We ran r2SCAN+U on the (110) face of K6Co2O5 in P4_2/mnm (outermost layer K, subsurface CoO2, from the bulk band edges) (remark: The ionisation energy lies outside the usual range, so it may be wrong) and found that its ionization energy is 1.7 eV. When Sc3Pd12Sn in P4/mmm is calculated with r2SCAN, the calculated fundamental gap including spin–orbit effects is 0.00 eV.